Calculations on MoCl5 adsorbed on a full inhibitor layer of (dimethylamino)trimethylsilane (bound by SiMe3(NMe2) + H* → SiC3H9* + C2H7N; 2.7 per nm²) on W native oxide, modeled as a-WO₃ with 4.1 OH/nm² (in-plane cell area 1.46 nm²) with transition-state theory on optB88-vdW//r2SCAN+rVV10 (remark: not checked against measurements; one patch of a glass that a learned potential made; with estimated vibrations) yield a log10 of the rate constant of molecular desorption in s⁻¹ (250 °C) of 11.7 and a log10 of the rate constant of molecular desorption in s⁻¹ (400 °C) of 12.8.